DFT results

Within r2SCAN meta-GGA, orthorhombic tungsten nickel silicide (WNiSi) [Cmcm] is found to have a magnetic moment per atom of 0.00 μB/atom.
Within r2SCAN meta-GGA, cubic intermetallic Li2IrSn [F-43m] is found to have a magnetic moment per atom of 0.00 μB/atom.
Within r2SCAN meta-GGA, β-CdP2 [P43212] is found to have a magnetic moment per atom of 0.00 μB/atom.
tetragonal barium ruthenium iridium arsenide (BaRuIrAs2) [I-4m2] was studied in r2SCAN+rVV10, where its magnetic moment per atom equals 0.00 μB/atom.
Bi3GaSe6 [C2] was studied in r2SCAN+rVV10, where its magnetic moment per atom equals 0.00 μB/atom.
Within r2SCAN meta-GGA, cubic Sc3CSb [Pm-3m] is found to have a magnetic moment per atom of 0.00 μB/atom.
rhombohedral gold aluminum sulfide (AuAlS2) [R-3m] was studied in vdW-DF-cx, where its magnetic moment per atom equals 0.00 μB/atom.
Rb2WO4 [Fd-3m] was studied in r2SCAN meta-GGA, where its magnetic moment per atom equals 0.00 μB/atom.
cubic barium antimonide (BaSb3) [Pm-3m] was studied in r2SCAN+rVV10, where its magnetic moment per atom equals 0.00 μB/atom.
orthorhombic lithium beryllium oxide (Li6BeO4) [Cmcm] was studied in r2SCAN meta-GGA, where its magnetic moment per atom equals 0.00 μB/atom.
Within DFT (PBEsol), hexagonal gold lead antimonide (AuPbSb) [P6_3/mmc] is found to have a magnetic moment per atom of 0.00 μB/atom.
cubic intermetallic TmAg2Zn [Fm-3m] was studied in r2SCAN meta-GGA (remark: 4f moments left out), where its magnetic moment per atom equals 0.00 μB/atom.
Within DFT (PBEsol), tetragonal intermetallic LuMgPd2 [P4/mmm] is found to have a magnetic moment per atom of 0.00 μB/atom.
monoclinic lithium beryllium oxide (Li2Be2O3) [C2/m] was studied in r2SCAN meta-GGA, where its magnetic moment per atom equals 0.00 μB/atom.
rhombohedral LiGaGe2O6 [R3] was studied in HSE06 hybrid DFT, where its magnetic moment per atom equals 0.00 μB/atom.
Y2GaSn3 [Amm2] was studied in r2SCAN meta-GGA, where its magnetic moment per atom equals 0.00 μB/atom.